crystal; space group; case; method; calculated band gap [eV]; measured
La3CAs; Pm-3m; fixed La3CSb cell; HISS+SOC; 0.00; -
Zn2OS; I-42d; -; vdW-DF2; 0.98; ZnO0.5S0.5 (alloy): band gap = 2.6 eV (film)
BiPTe2I2; Pm; -; evGW@r²SCAN; 1.31; -
Zr2N2O; I4/mmm; -; HSE12s; 2.83; -
Sc2PbSb; R-3m; -; hybrid DFT (HSE06); 0.00; -
Al4AuCu; I422; fixed Mg4AuCu cell; DFT (r2SCAN); 0.00; -
WAl; Fd-3m; -; HSEsol; 0.00; -
HfCr2N; P4/nmm; -; PBEsol+DMFT; 0.00; -